Simulation summary

an adsorbed Mn monomer at a type-B step (triangular microfacet) on Os(0001) was studied in r2SCAN+rVV10, where its step-foot site energy referenced to the terrace equals -0.461 eV.